{"formula": "Mg2TiSnO6", "sg": "R3", "case": "point defect Sb_Ti", "xc": "the study of a defect in HSE06 (with r²SCAN's lattice and size correction)", "ionisation energy of the Sb donor (E_CBM − ED) from HSE06 [eV]": 0.60, "HSE06 defect acceptor level above the VBM [eV]": 4.47, "deepest defect level from the nearest band edge (HSE06) [eV]": 0.60}
{"formula": "(001) Hf4ZrN4 surface", "sg": "I4/m", "xc": "r2SCAN meta-GGA", "surface energy σ [J/m^2]": 1.7}
{"formula": "Na12V4O15(O2)", "sg": "Pm", "xc": "derived from HSE06, and from the study of self-trapping (r²SCAN, with the carrier's self-interaction removed), with any spin-orbit correction", "calculated energy gap, corrected for any spin-orbit coupling, minus the depth of the self-trapped hole (STH) state measured from the VBM [eV]": 2.14}
{"formula": "Zr2V2O", "sg": "Fd-3m", "xc": "PBEsol, with faces that a learned potential relaxed and DFT didn't", "5 nm particle formation energy from slabs optimized with a machine learning potential rather than DFT [eV atom⁻¹]": -0.863}
{"formula": "LuBiO4", "sg": "Cmmm", "xc": "HSE06 hybrid DFT", "calculated minimum direct band gap [eV]": 1.60}
{"formula": "ZnBeSc(PO4)F4", "sg": "I-4m2", "xc": "r2SCAN meta-GGA", "K0 [GPa]": 146}
{"formula": "merenskyite (PdTe2)", "case": "(0001) surface", "xc": "r²SCAN+D4", "surface energy σ [J/m^2]": 0.3}
{"formula": "ZnSn3O7", "sg": "P-1", "xc": "r2SCAN meta-GGA", "ΔEf [eV atom⁻¹]": -1.8}
{"formula": "Y3Ta7O22", "sg": "P-31c", "xc": "HSE06 hybrid DFT", "calculated minimum direct band gap [eV]": 5.53, "crystal density [g/cm3]": 7.53, "decomposition energy ΔEd (compound minus competing phases) [meV per atom]": 3}
{"formula": "TaPd2", "sg": "I4/mmm", "case": "neutral Pd vacancy", "xc": "r²SCAN with the RPA's correction", "V_Pd formation energy (RPA-corrected) [eV]": 2.67}
{"formula": "GaAl6Sb7", "sg": "P6_3", "xc": "HSE06 hybrid DFT", "calculated minimum direct band gap [eV]": 1.50, "calculated band-gap energy (incl. SOC) [eV]": 1.26}
{"formula": "(100) MoFeSn surface", "sg": "F-43m", "case": "nonmagnetic calculation", "xc": "r2SCAN meta-GGA", "surface energy σ [J/m^2]": 2.2}
{"formula": "MgHfO3", "sg": "R-3", "xc": "HSE06+D3", "mean atomic volume [Å3/atom]": 11}
{"formula": "(211) Cu3PaTe4 surface", "sg": "P-43m", "xc": "r²SCAN+rVV10", "remark": "perhaps lowered by a distortion", "surface energy σ [J/m^2]": 0.4}
{"formula": "Cs2Sc6Te9", "sg": "P-62m", "case": "(0001) surface", "xc": "r²SCAN+rVV10", "surface energy σ [J/m^2]": 0.3}
{"formula": "Ca4PBr5", "sg": "P2_1/m", "xc": "r²SCAN+rVV10", "K0 [GPa]": 25}